DFT results

Crystal, Space group, Case, Theory, Remark, Result, experimental value
Ti7Fe6, "R-3m, rhombohedral", -, PBEsol, -, net magnetic moment 0.40 μB per atom, -
TaNb3W2C3, "P3m1, trigonal", "neutral W_Nb (site 3 of 3), 36-atom supercell", r2SCAN, -, mean outward shift of the defect site's first shell of neighbours -0.021 Å; largest shift of a host atom 0.027 Å, -
AuZn(001) surface, "P213, cubic", 5.0 Å thick film, r2SCAN, -, computed band gap 0.00 eV, "bulk AuZn (CsCl type, Pm-3m): band gap = 0 eV (a metal, no gap)"
B20 CoSi, "P213, cubic", "Be_Si, 6.25% Be-doped", r2SCAN, -, net spin moment of the cell 2.045 μB; largest spin moment on one atom 0.757 μB, -
InGa6As4Sb3, "P1, triclinic", "neutral Sb_Ga (site 2 of 6), 28-atom supercell", r2SCAN, -, mean outward shift of the defect site's first shell of neighbours 0.262 Å; largest shift of a host atom 0.380 Å, -
Ba2SrIn2As4, "P-1, triclinic", "Sb_As (3-fold site), 1/16 substitution", PBEsol+D3(BJ), doubtful: it includes the strain energy of another functional's geometry, substitution energy 0.40 eV, -
Ta6Nb, "R-3, rhombohedral", "neutral Ta_Nb, 35-atom supercell", r2SCAN, -, density of states within about 0.4 eV of the Fermi level 1.294 states/eV per atom, -
SrAuSbTe3(010) surface, "P21/m, monoclinic", 11.0 Å thick film, HSE12, -, computed smallest direct gap 1.501 eV, -
Sn5Ge2Si5, "P1, triclinic", "Pb_Sn (site 1 of 5), 1/10 substitution", HSE06, doubtful: it includes the strain energy of another functional's geometry, substitution energy 0.57 eV, -
FrLuSe2, -, "(11-20)-oriented film, ≈8-Å-thick layer with the outermost Fr substituted by Cs, indices in the ordered crystal's lattice basis", PBEsol, -, computed smallest direct gap 2.032 eV, -
Ga6PAs5, "P-4m2, tetragonal", "neutral V_Ga (site 2 of 3), 24-atom cell, chemical potentials of the pure elements", r2SCAN, -, formation energy 3.77 eV, -
B2 VRu(110) surface, "Pm-3m, cubic", 16.8 Å thick film, r2SCAN, -, density of states within about 0.2 eV of the Fermi level 1.329 states/eV per atom, -
Nb2WS4Se2, -, "P substituting for Se in a sheet, 1 in 8", LDA, doubtful: it includes the strain energy of another functional's geometry, substitution energy 1.62 eV, -
Cs4Fe2O5, C2/c, "Zn substituting for Fe, 1 in 8", HISS, not the ground state; doubtful, computed widest gap near the Fermi level 2.168 eV, -
Na4TlI5(010) surface, "Immm, orthorhombic", 6.6 Å thick film, PBEsol+D3, doubtful: it includes the strain energy of another functional's geometry, surface energy 0.21 J/m², -
HfTiPt2Se8, "C2, monoclinic", "atomically thin sheet, thickness 1 layer", r2SCAN+D3(BJ), doubtful: it includes the strain energy of another functional's geometry, formation energy -0.78 eV per atom, -
Cs4CrTe4(110) surface, "I-42m, tetragonal", 21.2 Å thick film, PBEsol, -, net magnetic moment 0.22 μB per atom, -
Cu2MnZrS4, Fmm2, "Mg substituting for Cu, 1 in 8", r2SCAN, -, computed widest gap near the Fermi level 0.577 eV; computed gap between filled and empty levels 0.340 eV, -
AgNCO, "R-3, rhombohedral", "Cd_Ag, 8.33% Cd-doped", WC, -, net spin moment of the cell 0.999 μB; largest spin moment on one atom 0.183 μB, -
PtS, "P42/m, tetragonal", "Sb_Pt (site 2 of 3), 1/16 substitution", LDA, doubtful: it includes the strain energy of another functional's geometry, substitution energy 1.09 eV, -
Au3Sb2(11-20) surface, "P-3m1, trigonal", 9.9 Å thick film, HSE06, doubtful: it includes the strain energy of another functional's geometry, surface energy 0.43 J/m², -
La4Ag6CuNi, "Fmm2, orthorhombic", -, MACE-MPA-0 (machine-learned potential), doubtful: the cell and its end members may not have kept one structure, energy of mixing from La2Ag3Cu and La2Ag3Ni in the Pmm2 structure 0.297 meV/atom, -
Y2VO5, C2/c, -, HISS, doubtful, computed widest gap near the Fermi level 4.038 eV, -
TiNb2Ga2, -, "(100)-oriented film, ≈14-Å-thick layer with the outermost Ga substituted by In, indices in the ordered crystal's lattice basis", SCAN+rVV10, doubtful, work function 4.23 eV, -